Q: What does r²SCAN give for Ca<sub>5</sub>Cu<sub>2</sub>Sn<sub>5</sub> (Immm, no. 71)?
A: The average Bader volume per Ca atom is 15.2 Å3, the average Bader volume per Cu atom is 20.6 Å3 and the average Bader volume per Sn atom is 37.9 Å3.

Task: estimate the r²SCAN result for Sc<sub>4</sub>CoAu (C2/c, no. 15).
Answer: interband ε<sub>2</sub> at 0.5 eV 60, interband ε<sub>2</sub> at 0.75 eV 39, interband ε<sub>2</sub> at 1 eV 31, interband ε<sub>2</sub> at 1.25 eV 24, interband ε<sub>2</sub> at 1.5 eV 20 and interband ε<sub>2</sub> at 2 eV 17

Task: estimate the r2SCAN+rVV10 result for C<sub>6</sub>H<sub>16</sub>F<sub>4</sub>N<sub>2</sub>Si (P2<sub>1</sub>, no. 4).
Answer: C 2p PDOS per atom integrated over occupied states 3.1, C 2p-band center vs. VBM (occupied states) -3.56 eV, F 2p PDOS per atom integrated over occupied states 5.7 and F 2p-band center vs. VBM (occupied states) -2.64 eV

Task: estimate the r²SCAN result for Zr3Pd2Ga4 (C2/m).
Answer: avg. Im ε<sub>inter</sub> for λ from 800 to 2500 nm 37